{"formula": "Mn2ZnGa", "sg": "P4/mmm, tetragonal", "xc": "DFT (r2SCAN)", "formation energy from the elements [eV atom⁻¹]": -0.19}
{"formula": "Zr4Ir2N", "sg": "Fd-3m, cubic", "xc": "DFT (r2SCAN)", "formation energy from the elements [eV atom⁻¹]": -1.20}